low-cristobalite SiO2(101) with 4.9 NH2 per square nanometre, etch step (*O)SiF3 + Cl2(g) → *OCl + SiClF3(g) (Cl2 breaking the last Si-O back bond; once the site has reacted with 2 HF), 1.63 nm² cell by HSE06-D3(BJ)//r2SCAN+rVV10 with a ωB97M-V cluster correction (remark: not checked against measurements; the surface is metastable, as it has a lower form) -> binding energy of the reactant to the surface (negative if bound) -0.41 eV, relative energy of the separated products (separated reactants = 0) 1.57 eV, ΔE (separated reactants → adsorbed products) 1.25 eV, desorption energy of the gas-phase product 0.33 eV
amorphous In-Ga-Zn oxide (In:Ga:Zn = 4:1:1), O atom (bonded to 2 In and 2 Ga; 3.68 Å from the defect) at an O vacancy with one H 2.9 Å away (charge -1; as H on metal; the missing O was bonded to 3 In and 1 Zn; the metals nearest to the vacant site are In at 1.9 Å, In at 2.1 Å, Zn at 2.2 Å, In at 2.2 Å and In at 3.6 Å) by LAK on r2SCAN geometries (remark: such values missed their lab check; a learned potential made the glass; it may ionize in a larger cell; metals trap two of the electrons, and in HSE06 such forms are almost never as stable as charge +1) -> nuclear quadrupole coupling constant C_Q of ¹⁷O -2.27 MHz
TS2 for aqueous cleavage of the Si-Si bond of SiH(SiH3)2-SiH3 (silicon cluster model) by HF, 4 further explicit waters, etchant at 1 mol/L, associative path; at this point: Si-Si breaks and H transfer by ωB97M-V/SMD//B3LYP-D4 -> Si–Si(leaving group) Wiberg bond index 0.08, intrinsic atomic orbital partial charge on the central silicon atom 0.69 e, IAO-derived partial atomic charge on the Si being displaced -0.10 e
process that consumes TiF4(g) and 3 Si2H6(g) to deposit TiSi2(s) and evolve SiF4(g), 3 H2(g) and 3 SiH4(g) by optB88-vdW//rev-vdW-DF2 (remark: this method missed its lab check, putting depositions too far uphill) -> reaction energy (electronic) -1.46 eV, free energy of reaction, ΔG_r, at 200 °C and a partial pressure of 1 bar for each gas -2.73 eV, free energy of reaction, ΔG_r, at 300 °C and a partial pressure of 1 bar for each gas -2.96 eV, free energy of reaction, ΔG_r, at 400 °C and a partial pressure of 1 bar for each gas -3.20 eV